Calculated properties

Q: What does DFT (PBEsol) give for the (11-20) surface of InGaPSb (R3m) (4.2 Å film)?
A: The conduction band minimum below the vacuum level is 3.7 eV.

Q: What does DFT (PBEsol) give for the (10-10) surface of K2RhF6 (P-3m1) (9.9 Å film)?
A: The mean NN distance is 2.100 Å, the height difference between the highest and lowest nuclei in the film is 8.120 Å and the shortest interatomic distance d_min is 1.899 Å.

Q: What does PET-OMAD-S (machine-learned potential) give for NaLiSrGeS4 (I-4) (remark: doubtful: the cell and its end members may not have kept one structure)?
A: The mixing energy relative to Li2SrGeS4 and Na2SrGeS4 in the I-42m structure is -4.815 meV/atom.

Q: What does DFT (PBE) give for Ga5AlP6 (Cm)?
A: The theoretical minimum direct band gap is 1.839 eV.

Task: estimate the DFT (PBEsol) result for monoclinic gallia(100) surface (6.0 Å film).
Answer: surface formation energy 0.6 J/m2

Task: estimate the optB88-vdW result for Ga on the Pt site (site 5 of 5) in Pt10In2AsP (Pmmm) (10% Ga).
Answer: density of states N(E) averaged over approximately EF ± 0.4 eV 0.331 states/eV per atom

Task: estimate the DFT (LDA) result for a sheet of TlGaSeTe (P-3m1) (1 layer).
Answer: density of states N(E) averaged over approximately EF ± 0.2 eV 0.113 states/eV per atom

Task: estimate the DFT (PBEsol) result for a (100)-oriented film of ordered Ta0.8Nb0.2C (about 9 Å thick ({211} on the underlying cubic axes), with W for the outermost Ta).
Answer: density of states N(E) averaged over approximately EF ± 0.2 eV 0.409 states/eV per atom

Q: What does DFT (PBEsol) give for a (101) slab of nickel monoxide (NiO) (P42/mmc) (4.9 Å film)?
A: The WF is 5.1 eV.
Measurements on NiO (Fm-3m) find a work function of 6.3 eV (photoemission spectroscopy).

Q: What does DFT (LDA) give for a free-standing 2D crystal of ordered GaSe0.5S0.5 (P3m1) (3 layers) (remark: doubtful)?
A: The conduction band minimum below the vacuum level is 4.4 eV.

Q: What does DFT (r2SCAN) give for a (0001) film of Al (about 7 Å thick)?
A: The WF is 3.9 eV.

Task: estimate the DFT (PBEsol) result for ordered Ga0.2Al0.8P(100) surface (I-4) (17.3 Å film).
Answer: conduction band minimum below the vacuum level 4.7 eV

Q: What does DFT (r2SCAN) give for a neutral Al vacancy (site 6 of 7) in ordered Ga0.125Al0.875N (Cm) (32-atom cell, from the pure elements) (remark: doubtful: it includes the strain energy of another functional's geometry)?
A: The formation energy is 9.4 eV.

Task: estimate the SevenNet-l3i5 (machine-learned potential) result for ScGaAlInO6 (R3).
Answer: formation enthalpy -2.4 eV atom⁻¹

Q: What does DFT (PBEsol) give for the (11-20) surface of KO3Cl phase II (R3m) (11.4 Å film)?
A: The E_vac − E_VBM is 6.5 eV.

Q: What does HSEsol give for a (11-20)-oriented film of ordered GaP0.5Sb0.5 (about 8 Å thick, with As for the outermost Sb)?
A: The conduction band minimum below the vacuum level is 3.8 eV.

Task: estimate the PBE+D3(BJ) result for a free-standing 2D crystal of cuprous iodide (CuI) (P3m1) (4 layers).
Answer: theoretical minimum direct band gap 1.668 eV
Experimentally, bulk CuI (sphalerite, F-43m) has a band gap of 3.06 eV (298 K).

Q: What does hybrid DFT (HSE06) give for Sc2Al3InN6 (C2/m) (remark: doubtful: it includes the strain energy of another functional's geometry)?
A: The mixing energy relative to Sc5InN6 and Al5InN6 in the C2/m structure is 151.8 meV/atom.

Q: What does DFT (LDA) give for a free-standing 2D crystal of BiSbTe3 (R3m) (3 layers) (remark: doubtful)?
A: The E_vac − E_VBM is 4.8 eV.

Task: estimate the DFT (PBE) result for CsCl-type ruthenium monosilicide(110) surface (8.3 Å film).
Answer: WF 4.9 eV

Task: estimate the DFT (LDA) result for Ga on the Cd site (next to 6 Se) in Sn2Cd2SSe3 (Pm) (12.5% Ga).
Answer: density of states N(E) averaged over approximately EF ± 0.4 eV 0.175 states/eV per atom

Task: estimate the DFT (PBEsol) result for Pb on the In site in GaInO3 (R3c) (12.5% Pb).
Answer: maximum atom-resolved spin moment 0.192 μ_B

Q: What does PET-OMat-S+D3(BJ) (machine-learned potential) give for α-LiSiNO?
A: The V/N is 10 Å^3/atom.

Task: estimate the HSE06@PBE result for rhenium nitride tetrachloride (ReNCl4) (I4).
Answer: theoretical occupied-unoccupied gap 2.041 eV

Q: What does WC give for the (11-20) surface of AlBN2 (P3m1) (7.1 Å film) (remark: doubtful: it includes the strain energy of another functional's geometry)?
A: The surface formation energy is 1.2 J/m2.

Task: estimate the DFT (PBE) result for a neutral Nb vacancy in La3NbO7 (Cmcm) (44-atom cell).
Answer: net spin magnetic moment per cell 4.997 μ_B and maximum atom-resolved spin moment 0.560 μ_B

Task: estimate the RPBE result for the (11-20) surface of NaFeO2 (R-3m) (5.7 Å film).
Answer: WF 3.0 eV

Task: estimate the PBE+D3(BJ) result for a sheet of CuInTe2 (P-4m2) (2 layers).
Answer: cleaving energy 0.5 J/m2

Q: What does revPBE give for the (010) surface of LaAu (Cmcm) (22.7 Å film)?
A: The surface formation energy is 0.9 J/m2.

Task: estimate the optB88-vdW result for ScAg2(001) surface (I4/mmm) (4.5 Å film).
Answer: surface formation energy 1.4 J/m2

Task: estimate the RPBE result for Hf2CSn MAX phase.
Answer: density of states N(E) averaged over approximately EF ± 0.4 eV 0.350 states/eV per atom

Task: estimate the DFT (PBE) result for P on the S site (site 3 of 3) in ordered CdS0.75Se0.25 (R3m) (1 in 12) (remark: doubtful: the moment doesn't fit the electron count, so bands are partly filled on this k-mesh).
Answer: net spin magnetic moment per cell 0.555 μ_B and maximum atom-resolved spin moment 0.116 μ_B